Simulation summary

Q: What does r²SCAN give for a Zr$_\text{Al}$-C$_\text{O}$ pair in α-Al$_{2}$O$_{3}$ (space group R-3c) (ground-state configuration in each charge state) (remark: not checked against measurements)?
A: The relaxation volume ΔV$_{rel}$ of the +1 charge state, Fermi energy at the valence band edge is 15.5 Å³, the defect relaxation volume in charge state +1 at E$_{F}$ = E$_{CBM}$ is 23.4 Å³, the dΔE_f/dε for (001) in-plane biaxial strain (positive in tension), q = +1, ε$_{F}$ = 0 at the VBM is -386 meV/%, the strain derivative of the defect formation energy for uniaxial stress along [100] (tensile strain positive), charge state +1, E$_{F}$ at the VBM, minimum over defect orientations is -162 meV/% and the max ∂E$_{form}$/∂ε for [100] uniaxial stress, tension positive, maximum taken over orientations, charge state q = +1, ε$_{F}$ = VBM is -123 meV/%.

Q: What does HSE give for O on N's site next to Zr on Al's site in wurtzite AlN (space group P63mc) (in its lowest form at each charge) (remark: not checked against measurements)?
A: The relaxation volume ΔV$_{rel}$ of the -1 charge state, Fermi energy at the valence band edge is 13.4 Å³, the defect relaxation volume in charge state -1 at E$_{F}$ = E$_{CBM}$ is 6.4 Å³, the dΔE_f/dε for (001) in-plane biaxial strain (positive in tension), q = -1, ε$_{F}$ = 0 at the VBM is -363 meV/%, the strain derivative of the defect formation energy for uniaxial stress along [100] (tensile strain positive), charge state -1, E$_{F}$ at the VBM, minimum over defect orientations is -134 meV/% and the max ∂E$_{form}$/∂ε for [100] uniaxial stress, tension positive, maximum taken over orientations, charge state q = -1, ε$_{F}$ = VBM is -127 meV/%.

Task: estimate the DD-r2SCAN result for a S$_\text{C}$-As$_\text{Si}$ pair in 4H-SiC (space group P6$_{3}$mc) (ground-state configuration in each charge state) (remark: the pair may not be bound; not checked against measurements).
Answer: relaxation volume ΔV$_{rel}$ of the +2 charge state, Fermi energy at the valence band edge 13.3 Å³, defect relaxation volume in charge state +2 at E$_{F}$ = E$_{CBM}$ 14.2 Å³, dΔE_f/dε for (001) in-plane biaxial strain (positive in tension), q = +2, ε$_{F}$ = 0 at the VBM -401 meV/% and first derivative of the defect formation energy with respect to tensile strain, [100] uniaxial stress, q = +2, Fermi level pinned at the top of the valence band -160 meV/%

Q: What does HSE give for a S$_\text{N}$-Mn$_\text{Ga}$ pair in hexagonal GaN (ground-state configuration in each charge state) (remark: not checked against measurements)?
A: The relaxation volume ΔV$_{rel}$ of the +1 charge state, Fermi energy at the valence band edge is 13.5 Å³, the defect relaxation volume in charge state +1 at E$_{F}$ = E$_{CBM}$ is 19.6 Å³, the dΔE_f/dε for (001) in-plane biaxial strain (positive in tension), q = +1, ε$_{F}$ = 0 at the VBM is -285 meV/%, the strain derivative of the defect formation energy for uniaxial stress along [100] (tensile strain positive), charge state +1, E$_{F}$ at the VBM, minimum over defect orientations is -146 meV/% and the max ∂E$_{form}$/∂ε for [100] uniaxial stress, tension positive, maximum taken over orientations, charge state q = +1, ε$_{F}$ = VBM is -72 meV/%.

Task: estimate the DD-r2SCAN result for a H$_\text{i}$-Si$_\text{B}$ pair in cubic BAs (ground-state configuration in each charge state) (remark: not checked against measurements).
Answer: Ω$_{rel}$ at q = 0 16.1 Å³, biaxial strain coefficient of the formation energy, (001) plane, tensile strain positive, charge state q = 0 -223 meV/%, lowest slope of formation energy vs. tensile strain among defect orientations, uniaxial stress along [110], charge 0 -140 meV/% and strain derivative of the defect formation energy for uniaxial stress along [110] (tensile strain positive), charge state 0, maximum over defect orientations -80 meV/%

Task: estimate the DD-r2SCAN result for Cl on O's site next to La on Zr's site in monoclinic ZrO2 (space group P21/c) (in its lowest form at each charge) (remark: not checked against measurements).
Answer: relaxation volume ΔV$_{rel}$ of the -1 charge state, Fermi energy at the valence band edge 17.5 Å³ and defect relaxation volume in charge state -1 at E$_{F}$ = E$_{CBM}$ 17.2 Å³

Task: estimate the HSE result for a V$_\text{Al}$-In$_\text{Al}$ pair in zincblende AlAs (in the lowest-lying minimum on its diffusion path) (remark: a rival form or path lies close; not checked against measurements).
Answer: relaxation volume ΔV$_{rel}$ of the -3 charge state, Fermi energy at the valence band edge -0.6 Å³ and defect relaxation volume in charge state -3 at E$_{F}$ = E$_{CBM}$ 9.7 Å³

Task: estimate the DD-r2SCAN result for a N$_\text{O}$-Ca$_\text{La}$ pair in rhombohedral perovskite LaAlO$_{3}$ (ground-state configuration in each charge state) (remark: rough, as the host's stress is far from linear; not checked against measurements).
Answer: relaxation volume ΔV$_{rel}$ of the +2 charge state, Fermi energy at the valence band edge 6.2 Å³, defect relaxation volume in charge state +2 at E$_{F}$ = E$_{CBM}$ 3.5 Å³, dΔE_f/dε for (001) in-plane biaxial strain (positive in tension), q = +2, ε$_{F}$ = 0 at the VBM -173 meV/%, strain derivative of the defect formation energy for uniaxial stress along [100] (tensile strain positive), charge state +2, E$_{F}$ at the VBM, minimum over defect orientations -146 meV/% and max ∂E$_{form}$/∂ε for [100] uniaxial stress, tension positive, maximum taken over orientations, charge state q = +2, ε$_{F}$ = VBM 64 meV/%